Simulation summary

We ran r²SCAN on CaFeB2 in Pnma and found that its modulus of elasticity in shear is 78 GPa and its E-modulus is 185 GPa.
When Ti3Te2O12 in P312, trigonal is calculated with r²SCAN, the modulus of elasticity in shear is 67 GPa and the E-modulus is 172 GPa.
We ran r2SCAN+rVV10 on MgIn4ON4 in Imm2 and found that its modulus of elasticity in shear is 50 GPa and its E-modulus is 133 GPa.
When Cs2Lu2Ti3O10 in C2/c is calculated with r2SCAN+U+rVV10, the modulus of elasticity in shear is 47 GPa and the E-modulus is 118 GPa.
When Ga2SiO3 in P4/n, tetragonal is calculated with r²SCAN, the modulus of elasticity in shear is 19 GPa and the E-modulus is 48 GPa.
We ran r²SCAN on Ti5N6 in C2/m, monoclinic and found that its modulus of elasticity in shear is 171 GPa and its E-modulus is 420 GPa.
When FeSi-type rhenium monosilicide is calculated with PBEsol, the modulus of elasticity in shear is 103 GPa and the E-modulus is 274 GPa.
We ran r²SCAN on Zn(OH)F (zinc hydroxyfluoride) in Pnma, orthorhombic and found that its modulus of elasticity in shear is 33 GPa and its E-modulus is 88 GPa.